Calculated properties

InGaZnO4 (amorphous), O atom (bonded to 3 Ga; 3.77 Å from the defect) at an O vacancy (charge +2; the missing O was bonded to 2 In and 1 Zn; nearest metals In at 2.0 Å, In at 2.1 Å, Zn at 2.8 Å, Zn at 3.5 Å and Ga at 3.6 Å) / DFT-r2SCAN (remark: such values missed their lab check; a learned potential made the glass; includes a lasting rearrangement of the glass) / nuclear quadrupole coupling constant C_Q of ¹⁷O 5.88 MHz / η (EFG) 0.34
amorphous SiO2 with 4.1 OH per nm², reaction [C11H19O2]* + HfCl4 → Cl* + [C11H19O2]HfCl3 at a full inhibitor layer of 2,2,6,6-tetramethyl-3,5-heptanedione (enol) (bound by Hthd + OH* → C11H19O2* + H2O; 1.4 per nm²), 1.45 nm² cell / optB88-vdW//r2SCAN+rVV10 (remark: not checked against measurements; one patch of a glass that a learned potential made; the reference layer relaxed to a lower form; the slab has a lower form) / reaction energy from the separated reactants to the adsorbed products -0.31 eV / reaction energy from the separated reactants to the separated products 0.24 eV